## (10-14) MgCl2 surface, reaction Mg(CH3CN)* + CH3CN(g) → Mg(CH3CN)2* at a top Mg atom (originally bonded to 5 Cl), 1.56 nm² cell
ωB97M-V//r2SCAN+rVV10 results
remark: not checked against measurements; a state may be metastable
reaction energy ΔE for taking up the ligand: -0.65 eV

## am-HfO2 with a surface OH concentration of 6.7 per nm², F atom (bonded to Si, and to Hf of the surface) of intact adsorbed SiF4, coverage 0.84 per nm²
HSE06 ΔSCF on r2SCAN+rVV10 geometries results
remark: its lab check passed, but had no case like this; one small patch, and a learned potential made the glass
BE(F 1s) relative to E_vac of the surface prior to adsorption (single-line experimental calibration): 690.15 eV

## freestanding (001)-oriented tetragonal ZrO2 (P42/nmc) thin film with a thickness of 5 cation layers, indexed on a 3.6 × 3.6 × 5.2 Å cell, bare
r2SCAN+rVV10 results
remark: not checked against measurements
surface stress σs parallel to the 5.08 Å side of the cell (+ tensile, − compressive): 1.94 N/m
diagonal component of the surface stress tensor perpendicular to the 5.08 Å lattice vector (tension taken as positive): 1.95 N/m
absolute value of the shear surface stress τxy with x parallel to the 5.08 Å lattice vector: 0.02 N/m

## amorphous Al2O3 film surface with an areal OH density of 7.2/nm², MoCl5 adsorbed on a full inhibitor layer of (dimethylamino)trimethylsilane (bound by SiMe3(NMe2) + H* → SiC3H9* + C2H7N; 2.7 per nm²), less one molecule per cell,, 1.11 nm² cell
transition-state theory on optB88-vdW//r2SCAN+rVV10 results
remark: not checked against measurements; one patch of a glass that a learned potential made; the slab has a lower form; with estimated vibrations
Arrhenius activation energy for molecular desorption (400 °C): 1.57 eV
log10(k_des/s⁻¹) for molecular desorption at 250 °C: 1.9
log10(k_des/s⁻¹) for molecular desorption at 400 °C: 5.4
log10(k_des/s⁻¹) for molecular desorption at 550 °C: 7.5